DFT results

Within r2SCAN meta-GGA, Li3TaO4 (trilithium tantalate) (P2/c, No. 13) is found to have an EFG Vzz (Ta) of 4.51 ×10²¹ V/m², a tantalum electric field gradient (EFG) asymmetry parameter of 0.95, a Ta quadrupolar coupling constant CQ (absolute value) of 345 MHz and a highest Ta NQR frequency of 66.9 MHz.
Within r2SCAN meta-GGA, Cu7Ag (Fm-3m, No. 225) is found to have an EFG Vzz (Ag) of 0.00 ×10²¹ V/m².
PtAsTe4 (C2/m, No. 12) was studied in r2SCAN+rVV10, where its EFG Vzz (As) equals 3.59 ×10²¹ V/m², its arsenic electric field gradient (EFG) asymmetry parameter equals 0.33, its As quadrupolar coupling constant CQ (absolute value) equals 27.0 MHz and its highest As NQR frequency equals 13.7 MHz.
C10H10Cl2N2 (C2/c, No. 15) was studied in r2SCAN+rVV10, where its EFG Vzz (Cl) equals 0.88 ×10²¹ V/m², its chlorine electric field gradient (EFG) asymmetry parameter equals 0.86, its Cl quadrupolar coupling constant CQ (absolute value) equals 1.73 MHz and its highest Cl NQR frequency equals 0.967 MHz.
Y5W2C7 (Cmmm, No. 65) was studied in r2SCAN meta-GGA, where its EFG Vzz (W) equals -41.8 ×10²¹ V/m² and its tungsten electric field gradient (EFG) asymmetry parameter equals 0.67.
ScAgInSn (Pmmm, No. 47) was studied in r2SCAN meta-GGA, where its EFG Vzz (Sc) equals 0.52 ×10²¹ V/m², its scandium electric field gradient (EFG) asymmetry parameter equals 0.68, its Sc quadrupolar coupling constant CQ (absolute value) equals 2.75 MHz, its highest Sc NQR frequency equals 0.560 MHz, its EFG Vzz (Ag) equals 2.45 ×10²¹ V/m² and its silver electric field gradient (EFG) asymmetry parameter equals 0.50.
Within r2SCAN meta-GGA, BiRe3O12 (R3c, No. 161) is found to have an EFG Vzz (Bi) of -9.17 ×10²¹ V/m², a bismuth electric field gradient (EFG) asymmetry parameter of 0.00, a Bi quadrupolar coupling constant CQ (absolute value) of 93.6 MHz, a highest Bi NQR frequency of 15.6 MHz, an EFG Vzz (Re) of -10.3 ×10²¹ V/m² and a rhenium electric field gradient (EFG) asymmetry parameter of 0.61.
Within r2SCAN meta-GGA, HoAuIn (P-62m, No. 189) is found to have an EFG Vzz (In) of -6.64 ×10²¹ V/m², an indium electric field gradient (EFG) asymmetry parameter of 0.51, an In quadrupolar coupling constant CQ (absolute value) of 124 MHz and a highest In NQR frequency of 20.2 MHz.
Within r2SCAN meta-GGA, LaPd7O12 (Im-3, No. 204) is found to have an EFG Vzz (La) of 0.00 ×10²¹ V/m², an EFG Vzz (O) of -14.4 ×10²¹ V/m², an oxygen electric field gradient (EFG) asymmetry parameter of 0.68, an O quadrupolar coupling constant CQ (absolute value) of 8.89 MHz and a highest O NQR frequency of 2.48 MHz.
Within r2SCAN meta-GGA, La2V2N5 (C2/m, No. 12) is found to have an EFG Vzz (La) of 17.7 ×10²¹ V/m², a lanthanum electric field gradient (EFG) asymmetry parameter of 0.15, a La quadrupolar coupling constant CQ (absolute value) of 88.1 MHz, a highest La NQR frequency of 18.8 MHz, an EFG Vzz (V) of -3.44 ×10²¹ V/m² and a vanadium electric field gradient (EFG) asymmetry parameter of 0.48.
MgPdPt2O6 (Cmmm, No. 65) was studied in r2SCAN meta-GGA, where its EFG Vzz (Mg) equals 1.96 ×10²¹ V/m², its magnesium electric field gradient (EFG) asymmetry parameter equals 0.41, its Mg quadrupolar coupling constant CQ (absolute value) equals 9.42 MHz and its highest Mg NQR frequency equals 2.74 MHz.
Within r2SCAN meta-GGA, CrMn6Al5 (Cmmm) is found to have an EFG Vzz (Cr) of -2.43 ×10²¹ V/m², a chromium electric field gradient (EFG) asymmetry parameter of 0.29, a Cr quadrupolar coupling constant CQ (absolute value) of 8.83 MHz and a highest Cr NQR frequency of 4.48 MHz.
RbCeON (R3m, No. 160) was studied in r2SCAN meta-GGA, where its EFG Vzz (Rb) equals -9.96 ×10²¹ V/m², its rubidium electric field gradient (EFG) asymmetry parameter equals 0.00, its Rb quadrupolar coupling constant CQ (absolute value) equals 32.1 MHz, its highest Rb NQR frequency equals 16.1 MHz, its EFG Vzz (Ce) equals 27.9 ×10²¹ V/m² and its cerium electric field gradient (EFG) asymmetry parameter equals 0.00.
Within r2SCAN+rVV10, KLaTiS4 (P21/m, No. 11) is found to have an EFG Vzz (K) of 0.48 ×10²¹ V/m², a potassium electric field gradient (EFG) asymmetry parameter of 0.90, a K quadrupolar coupling constant CQ (absolute value) of 0.697 MHz, a highest K NQR frequency of 0.392 MHz, an EFG Vzz (La) of 9.77 ×10²¹ V/m² and a lanthanum electric field gradient (EFG) asymmetry parameter of 0.50.
Within r2SCAN meta-GGA, L12 NiPt3 (Pm-3m) is found to have an EFG Vzz (Ni) of 0.00 ×10²¹ V/m².
CaAs2O6 (P-31m, No. 162) was studied in r2SCAN meta-GGA, where its EFG Vzz (Ca) equals -2.51 ×10²¹ V/m², its calcium electric field gradient (EFG) asymmetry parameter equals 0.00, its Ca quadrupolar coupling constant CQ (absolute value) equals 2.48 MHz, its highest Ca NQR frequency equals 0.531 MHz, its EFG Vzz (As) equals 1.34 ×10²¹ V/m² and its arsenic electric field gradient (EFG) asymmetry parameter equals 0.00.